At the SevenNet-0 (machine-learned potential) level, Zr2PdSi2 [Immm] shows a bulk modulus B of 157 GPa.

According to HSE06+D3, PNO₂F₆ [C2/m, no. 12] (-1% (001) biaxial strain) has a calculated E_g of 5.74 eV.

According to r²SCAN, NiY₂Ge₆ [Amm2, no. 38] has a formation energy of -0.56 eV per atom.

At the PBEsol level, Ba₃O [Cmme, no. 67] shows a lowest Γ-point phonon frequency excluding acoustic modes (imaginary reported as negative) of 31.64 cm^-1.

According to PBEsol, GaCoGe [P4/nmm, no. 129] (+1.2% (001) biaxial strain) has a mean atomic volume of 14.2 Å^3/atom.

At the HSE06 level, Al₇GaP₂As₆ [Pm, no. 6] (+1% (100) biaxial strain) shows a lattice parameter along the a axis of 6.842 angstrom, a cell length b of 4.017 angstrom, a lattice parameter c of 13.31 angstrom, a density ρ of 3.555 g/cc, an average nearest-neighbor distance of 2.425 angstrom and a d_min(Ga–first shell) of 2.420 angstrom.

According to PBEsol, RhNi3Pd2 [P4/mmm] (on the lattice of RhPt3Pd2) has a magnetic moment of 0.65 μB/atom.

At the GW (G0W0 from PBEsol) level, C₂H₈ClNOGe [P-1, no. 2] (lattice fixed to that of C₂H₈ClNOSi) shows a calculated E_g of 6.54 eV.